Task: estimate the PBEsol result for tetragonal TcBa$_{2}$Se$_{4}$ (I4/mmm).
Answer: V/N 27 Å³ per atom